First-principles data

## Ag2AlBa (No. 194)
HSE06 results
DOS near E_F (about ±0.4 eV): 0.466 states/eV per atom

## Ta3Pd2 (I4/mmm)
HSE06 results
C33: 260.2 GPa
C44: 109.7 GPa
isotropic Poisson ratio (VRH): 0.355

## Bi4CoNi3Zr4 (No. 215)
HSE06 results
volume: 19.8 A^3/atom

## N2ScY (No. 25)
r²SCAN results
a-axis length: 4.719 Å
b lattice parameter: 4.723 Å
c lattice constant: 9.421 Å

## NbAu2 (P6/mmm), Pt substituting for Au, 8.33% Pt
GAM results
DOS near E_F (about ±0.4 eV): 0.360 states/eV per atom

## Mg2Rh3Ge2 (R-3m), (10-11) surface, 3.6 Å film
HSE06 results
computed band-gap energy: 0.00 eV

## CdMgSSe (No. 26), (010) facet, 7.2 Å film
r²SCAN results
conduction band minimum below the vacuum level: 3.93 eV

## Ag3AlBa3Cd2Ge6 (No. 22)
PBEsol results
remark: doubtful: it relaxed to a cell whose proportions differ from the given one's by over 8%
computed band-gap energy: 0.00 eV

## Ni3PdPt (No. 12)
PBEsol results
DOS near E_F (about ±0.4 eV): 1.479 states/eV per atom
spin polarization near E_F: -52.82 %
largest local magnetic moment (spin contribution): 0.800 μ_B

## HfTiSi4 (Pmma), (110) surface, 7.6 Å film
LDA results
computed band-gap energy: 0.00 eV

## CaI2 (No. 166)
r2SCAN+rVV10 results
computed lowest direct band-gap energy E_dir: 4.638 eV

## D022 NbPd3 (I4/mmm), Ta substituting for Nb, 1 in 9
r²SCAN results
DOS near E_F (about ±0.4 eV): 0.465 states/eV per atom

## CaCl6CsMn (No. 5), neutral Cu interstitial (Cu_i), 27-atom cell, from the pure elements
AM05 results
remark: doubtful: it includes the strain energy of another functional's geometry
defect formation energy: 0.11 eV

## Pb3Se5Sn2, slab cut parallel to the (010) plane, about 9 Å thick ({100} on the underlying cubic axes), with Zn for the outermost Sn
HSE06 results
IP: 4.76 eV

## Cu2NiSc3 (No. 65)
r2SCAN+rVV10 results
computed band-gap energy: 0.00 eV

## Cu2Hf3Zn3 (No. 189), neutral Xe interstitial (Xe_i), 24-atom cell
r²SCAN results
maximum change in position of a host atom: 2.143 Å